DFT results

BEEF-vdW run on ordered BaIn0.5Ga3.5 (space group P-4m2, tetragonal), neutral Ga vacancy (site 4 of 5), 30-atom supercell finished: density of states within about 0.4 eV of the Fermi level = 0.334 states/eV per atom
vdW-DF2 run on Pd2AgZn (space group Fm-3m, cubic), neutral Pd-on-Ag antisite, 32-atom supercell finished: density of states within about 0.4 eV of the Fermi level = 0.295 states/eV per atom